Computed values

rhombohedral Sb2SeTe2 (space group No. 160)
functional: DFT (LDA)
remark: doubtful: it includes the strain energy of another functional's geometry
ΔEf: -0.15 eV atom⁻¹

monoclinic Al6As5P (space group No. 6)
functional: DFT-PBEsol
ΔEf: -0.45 eV atom⁻¹

orthorhombic GeO4Si (space group No. 20)
functional: DFT-PBEsol
ΔEf: -2.24 eV atom⁻¹

Mn2CuAuIn8 (space group P422)
functional: MS2
remark: not the ground state; doubtful: it includes the strain energy of another functional's geometry
ΔEf: -0.02 eV atom⁻¹

monoclinic Cd10SSeTe8 (space group No. 8)
functional: PET-MAD-S 1.6 (machine-learned potential)
ΔEf: -0.60 eV atom⁻¹

CoTe2 (space group P-3m1), sheet, 1 layer
functional: vdW-DF-C09
ΔEf: 0.12 eV atom⁻¹

monoclinic GeO16Si6Sn (space group No. 12)
functional: SevenNet-0+D3(BJ) (machine-learned potential)
ΔEf: -2.45 eV atom⁻¹

monoclinic S5SeSn2Ta (space group No. 8), 2D form, number of layers: 1
functional: DFT (LDA)
remark: doubtful: it includes the strain energy of another functional's geometry
ΔEf: -0.62 eV atom⁻¹